DFT (PBEsol) predicts that the (010) facet of In₄GaPAs₄ (space group Imm2) (8.4 Å thick film) has an electron affinity of 4.13 eV.